Calculated properties

Compound & Space group & Case & Functional & Remark & Result & experiment \\
\hline
trigonal Fe8TaW3 & P3m1 & - & SevenNet-0 (machine-learned potential) & - & elastic constant C44 63.83 GPa & - \\
tetragonal LaCa2CP & P4mm & - & PET-OMAD-S (machine-learned potential) & - & elastic constant C44 20.82 GPa; Poisson's ratio (Hill average) 0.313; longitudinal speed of sound in a polycrystal 4.547 km/s; transverse speed of sound in a polycrystal 2.372 km/s; elastic Debye temperature 272.0 K & - \\
rhombohedral Na3SbS3 & R3c & - & PET-OMat-S+D3(BJ) (machine-learned potential) & - & elastic constant C44 20.37 GPa; Poisson's ratio (Hill average) 0.245; longitudinal speed of sound in a polycrystal 4.083 km/s; transverse speed of sound in a polycrystal 2.372 km/s; elastic Debye temperature 280.9 K & - \\
trigonal GaIn2As3 & P3m1 & - & DFT (LDA) & - & elastic constant C44 28.08 GPa; Poisson's ratio (Hill average) 0.284; Vickers hardness (empirical estimate) 4.769 GPa; longitudinal speed of sound in a polycrystal 4.316 km/s; transverse speed of sound in a polycrystal 2.372 km/s; elastic Debye temperature 266.2 K & - \\
tetragonal Pd2Co3Fe5 & P4/mmm & - & PET-OMat-S (machine-learned potential) & - & elastic constant C44 103.3 GPa; Poisson's ratio (Hill average) 0.316; longitudinal speed of sound in a polycrystal 5.418 km/s; transverse speed of sound in a polycrystal 2.812 km/s; elastic Debye temperature 404.3 K & - \\
rhombohedral SnCSi6 & R3m & - & MACE-MPA-0 (machine-learned potential) & - & elastic constant C44 30.03 GPa; Poisson's ratio (Hill average) 0.328; Vickers hardness (empirical estimate) 4.310 GPa; longitudinal speed of sound in a polycrystal 5.830 km/s; transverse speed of sound in a polycrystal 2.948 km/s; elastic Debye temperature 369.3 K & - \\
hexagonal Ag3Pd & P-6m2 & - & EAM (force field) & - & elastic constant C44 26.19 GPa; Poisson's ratio (Hill average) 0.359; longitudinal speed of sound in a polycrystal 3.837 km/s; transverse speed of sound in a polycrystal 1.798 km/s; elastic Debye temperature 236.7 K & - \\
rhombohedral InNi2Ti2P & R3m & - & PET-OMat-S+D3(BJ) (machine-learned potential) & - & elastic constant C44 74.19 GPa & - \\
rhombohedral Sn2PbAu2Zn & R3m & - & MACE-MPA-0 (machine-learned potential) & - & elastic constant C44 8.84 GPa & - \\
rhombohedral In5NP2As2 & R3m & - & PET-MAD-S 1.6 (machine-learned potential) & - & elastic constant C44 26.26 GPa & - \\
rhombohedral SnMgN2 & R3m & - & DFT-PBE & - & elastic constant C44 44.85 GPa & - \\
tetragonal Ga2PAs & P-4m2 & at the lattice parameters of Al2PAs & GFN1-xTB (tight binding) & - & elastic constant C44 48.29 GPa; Poisson's ratio (Hill average) 0.322; longitudinal speed of sound in a polycrystal 5.463 km/s; transverse speed of sound in a polycrystal 2.797 km/s; elastic Debye temperature 335.5 K & - \\
trigonal Sn3Ge3Si2 & P3m1 & - & GFN1-xTB (tight binding) & - & elastic constant C44 20.16 GPa & - \\
Hg2STe & P3m1 & on the lattice of Cd2STe & DFT-PBEsol & doubtful & elastic constant C44 6.74 GPa; Poisson's ratio (Hill average) 0.427; longitudinal speed of sound in a polycrystal 2.831 km/s; transverse speed of sound in a polycrystal 1.010 km/s; elastic Debye temperature 110.9 K & - \\
rhombohedral FeBi2ScO6 & R3 & - & PET-OMat-S (machine-learned potential) & not the ground state & elastic constant C44 44.61 GPa; Poisson's ratio (Hill average) 0.298; longitudinal speed of sound in a polycrystal 4.704 km/s; transverse speed of sound in a polycrystal 2.524 km/s; elastic Debye temperature 352.8 K & - \\
h-BN & P63/mmc & - & GFN1-xTB (tight binding) & - & elastic constant C44 0.71 GPa; Poisson's ratio (Hill average) 0.240 & C44 = 2.52 GPa (hexagonal, pyrolytic), Poisson's ratio = 0.3 (hexagonal (h-BN)) \\